Calculated properties

| Compound | Symmetry | System | Functional | Remark | Result | experiment |
|---|---|---|---|---|---|---|
| FrRbK2Cl4 | P2/m, monoclinic | - | PBEsol | - | refractive index at 193 nm 2.093; extinction coefficient at 193 nm 0.343; long-wavelength refractive index (mean over directions) 1.573 | - |
| palladium ditelluride (PdTe2) | Pa-3, cubic | under 4 GPa | PBEsol | doubtful: two programs disagree under PBEsol | refractive index at 193 nm 1.537 | - |
| La5As4Bi | I4/mmm, tetragonal | -3% [110] uniaxial strain | r2SCAN | doubtful | refractive index at 193 nm 1.631 | - |
| Pt2Si3 | P63/mmc | - | r2SCAN | doubtful: two programs disagree under PBEsol | refractive index at 193 nm 1.999 | - |
| Fr2KAlCl6 | Fm-3m, cubic | - | PBEsol | - | refractive index at 193 nm 2.295; extinction coefficient at 193 nm 0.193; long-wavelength refractive index (mean over directions) 1.698; birefringence (extraordinary less ordinary index) 0.000 | - |
| Tl2Al2Se3S | Pm, monoclinic | - | r2SCAN | doubtful | refractive index at 193 nm 1.831 | - |
| simple hexagonal silicon | P6/mmm, hexagonal | unrelaxed symmetry: Cmcm | PBEsol+D3 | - | refractive index at 193 nm 0.404; extinction coefficient at 193 nm 2.788 | Si (Fd-3m): refractive index = 3.42 (mid-infrared) |
| In3Ga3NSb5 | Pmm2, orthorhombic | - | r2SCAN | doubtful | refractive index at 193 nm 0.813 | - |
| Al4GaN4As | I-4m2, tetragonal | - | MVS | - | refractive index at 193 nm 3.144; extinction coefficient at 193 nm 1.590 | - |
| K2BaPtO4 | I-4m2, tetragonal | - | r2SCAN | - | refractive index at 193 nm 2.254; extinction coefficient at 193 nm 0.764 | - |
| NiPt3Si8 | Pm-3m, cubic | under biaxial strain of +1.2% in the (110) plane | r2SCAN | doubtful: two programs disagree under PBEsol | refractive index at 193 nm 2.075 | - |
| SnC6Si | Amm2, orthorhombic | +1% [010] uniaxial strain | rev-vdW-DF2 | - | refractive index at 193 nm 1.212; extinction coefficient at 193 nm 1.074 | - |
| MgHg5SeTe5 | P3m1, trigonal | -2.25% [1-100] uniaxial strain | r2SCAN | - | refractive index at 193 nm 1.686; extinction coefficient at 193 nm 2.087 | - |
| CaPbMo2O8 | I-4 | - | PBEsol | - | refractive index at 193 nm 2.504; long-wavelength refractive index (mean over directions) 2.197; birefringence (extraordinary less ordinary index) -0.056 | - |
| SbRuO3 | Pm-3m, cubic | - | PBEsol | - | refractive index at 193 nm 1.603; extinction coefficient at 193 nm 2.106 | - |
| MgPtGa | P-6m2 | - | PBEsol | doubtful: two programs disagree under PBEsol | refractive index at 193 nm 1.398 | - |